Computed values

Task: estimate the transition-state theory on HSE06-D3(BJ)//r2SCAN+rVV10 result for the reaction Mo(CO)6 → Mo(CO)5* + CO at a full inhibitor layer of (dimethylamino)dimethyl(octyl)silane (bound by SiMe2(nOct)(NMe2) + H* → SiC10H23* + C2H7N; 2.8 per nm²) on amorphous SiO2 surface bearing 4.1 OH groups per nm² (A = 1.45 nm², P = 10 Pa) (remark: not checked against measurements; a higher saddle may lie on the way; an unconfirmed saddle; one patch of a glass that a learned potential made; the slab has a lower form; with estimated vibrations).
Answer: Arrhenius activation energy at 250 °C, relative to the adsorbed state 3.01 eV, log10 of the first-order rate constant for reaction of the adsorbed species, in s⁻¹, at 250 °C -16.9, base-10 logarithm of the reverse rate coefficient in s⁻¹ at 250 °C 10.9 and decadic logarithm of the reaction probability per incident molecule at 250 °C -26.8

Task: estimate the optB88-vdW//r2SCAN+rVV10 result for the reaction Ru(acac)3 → Ru(acac)2* + acac* (Ru(acac)3 = tris(acetylacetonato)ruthenium) on amorphous HfO2 surface bearing 6.7 OH groups per nm² (surface cell area 2.39 nm²) (remark: not checked against measurements; one patch of a glass that a learned potential made).
Answer: reaction energy before product desorption, relative to the separated reactants -0.89 eV

Task: estimate the transition-state theory on r2SCAN+rVV10 result for the reaction Ru(tmm)(CO)3 → Ru(tmm)(CO)2* + CO* (Ru(tmm)(CO)3 = tricarbonyl(trimethylenemethane)ruthenium) at a full inhibitor layer of dichlorodimethylsilane (bound by SiMe2Cl2 → SiC2H6Cl* + Cl*; 1.7 per nm²) on pristine (100) surface of TiN (A = 1.78 nm², P = 10 Pa) (remark: not checked against measurements; a higher saddle may lie on the way; its electronic state is in doubt; no saddle was found; the products lie above the transition state; with estimated vibrations).
Answer: log10 of the site-normalized forward reaction rate in s⁻¹ at 250 °C, treating the reaction as irreversible 0.9